1. amorphous Ge50Si8S42: DFT-r2SCAN (remark: a learned potential made the glass) static dielectric constant 17.0
2. 60.4SiO$_2$-27.1BaO-4.2Al$_2$O$_3$-8.3ZrO$_2$ glass (mol%): DFT-r2SCAN (remark: a learned potential made the glass) static dielectric constant 8.13
3. 81.7TiO$_2$-11.2Nb$_2$O$_5$-7.1Bi$_2$O$_3$ glass (mol%): DFT-r2SCAN (remark: a learned potential made the glass) static dielectric constant 28.7
4. 77SiO$_2$-14SrO-9MgO glass (mol%): DFT-r2SCAN (remark: a learned potential made the glass) static dielectric constant 5.54
5. 83TiO$_2$-11.7Al$_2$O$_3$-5.3Nb$_2$O$_5$ glass (mol%): DFT-r2SCAN (remark: a learned potential made the glass) static dielectric constant 24.7
6. As$_{26}$Se$_{41}$S$_{33}$ glass: DFT-r2SCAN (remark: a learned potential made the glass) static dielectric constant 9.80
7. Hf$_{0.63}$Mg$_{0.37}$O$_{0.652}$N$_{0.652}$ glass: DFT-r2SCAN (remark: a learned potential made the glass) static dielectric constant 20.0
8. amorphous B50Al36Ca14 oxide: DFT-r2SCAN (remark: a learned potential made the glass) static dielectric constant 6.32
9. Sb$_{30}$Ge$_{10}$Se$_{36}$Te$_{24}$ glass: DFT-r2SCAN (remark: a learned potential made the glass) static dielectric constant 31.2
10. 67.5SiO$_2$-25La$_2$O$_3$-7.5SrO glass (mol%): DFT-r2SCAN (remark: a learned potential made the glass) static dielectric constant 12.3
11. 91.9TiO$_2$-8.1Nb$_2$O$_5$ glass (mol%): DFT-r2SCAN (remark: a learned potential made the glass) static dielectric constant 31.1
12. 50ZrO$_2$-30TiO$_2$-20TeO$_2$ glass (mol%): DFT-r2SCAN (remark: a learned potential made the glass) static dielectric constant 22.6
13. 67.8ZnO-13Ga$_2$O$_3$-19.2HfO$_2$ glass (mol%): DFT-r2SCAN (remark: a learned potential made the glass) static dielectric constant 13.7
14. 96.9SiO$_2$-3.1B$_2$O$_3$ glass (mol%): DFT-r2SCAN (remark: a learned potential made the glass) static dielectric constant 3.73
15. Hf$_{0.62}$La$_{0.38}$O$_{1.272}$N$_{0.359}$ glass: DFT-r2SCAN (remark: a learned potential made the glass) static dielectric constant 25.2
16. 50ZnO-25GeO$_2$-20.8WO$_3$-4.2In$_2$O$_3$ glass (mol%): DFT-r2SCAN (remark: a learned potential made the glass) static dielectric constant 11.5
17. 33.3La$_2$O$_3$-41.3TiO$_2$-25.3HfO$_2$ glass (mol%): DFT-r2SCAN (remark: a learned potential made the glass) static dielectric constant 24.4
18. Si$_{0.73}$La$_{0.27}$O$_{0.399}$N$_{0.977}$ glass: DFT-r2SCAN (remark: a learned potential made the glass) static dielectric constant 13.6
19. amorphous Ge49S27Se24: DFT-r2SCAN (remark: a learned potential made the glass) static dielectric constant 17.6
20. amorphous Si54Sr25Ca21 oxynitride with 11% N: DFT-r2SCAN (remark: a learned potential made the glass) static dielectric constant 9.42
21. amorphous Ge20Sb5S50Te25: DFT-r2SCAN (remark: a learned potential made the glass) static dielectric constant 12.7
22. 54.1SiO$_2$-17.6Al$_2$O$_3$-28.2CaO glass (mol%): DFT-r2SCAN (remark: a learned potential made the glass) static dielectric constant 6.95
23. B$_{0.37}$Si$_{0.32}$Y$_{0.31}$O$_{0.664}$N$_{0.664}$ glass: DFT-r2SCAN (remark: a learned potential made the glass) static dielectric constant 10.7
24. Si$_5$B$_{35}$N$_{14}$H$_{46}$ glass (density 1.932 g/cm³): DFT-r2SCAN (remark: a learned potential made the glass) static dielectric constant 6.85